First-principles data

At the rev-vdW-DF2 level, half-Heusler ZnNiSb shows a volume of 17.3 A^3/atom.
According to rVV10, ordered ScSi₀.₅Ge₀.₅Se₃ (R3) (-4.5% biaxial strain in the (0001) plane) has a volume of 23.7 A^3/atom.
According to PET-OMat-S (machine-learned potential), SrIrO₃ (Imma) has a volume of 12.7 A^3/atom.
According to vdW-DF, La₃Y₃Zn₃AlTl₂ (Imm2) has a volume of 27.9 A^3/atom.
At the r2SCAN meta-GGA level, Cs₂NaInH₆ (Fm3̄m) (at 1.5 GPa) shows a volume of 16.4 A^3/atom.
According to PBEsol+D3, MgZn2N2 (P-3m1) has a volume of 10.5 A^3/atom.
At the r2SCAN+SOC level, W2V3 (Fmmm) shows a volume of 14.4 A^3/atom.
At the HSE06 hybrid DFT level, Sc₂Pt₂Ni₂ZnIn (P4̄m2) shows a volume of 15.7 A^3/atom.
According to HSE06 hybrid DFT, Au₂Al (Cmc2₁) has a volume of 17.2 A^3/atom.
According to HSE06 hybrid DFT, Si3C2Ge (I-4m2) (-3% biaxial strain in the (100) plane) has a volume of 12.7 A^3/atom.
At the optB86b-vdW level, SrLaAg2Ge2 (P-3m1) shows a volume of 24.3 A^3/atom.
At the r2SCAN+rVV10+SOC level, ordered ZnS₀.₂₅Se₀.₇₅ (I4̄2m) shows a volume of 21.6 A^3/atom.